PET-OMat-S+D3(BJ) (machine-learned potential) gives Ga6TeSe2S3 (No. 156) (uniaxial strain ε = +1.5% along [1-100]) a volume of 23.9 Å³/atom.

DFT (r2SCAN) predicts that Ta3Ag2 (No. 139) has a volume of 17.5 Å³/atom.

DFT (r2SCAN) predicts that NaRhAs (No. 198) has a volume of 21.8 Å³/atom.

DFT-PBEsol gives IrSbTe (No. 198) a volume of 21.9 Å³/atom.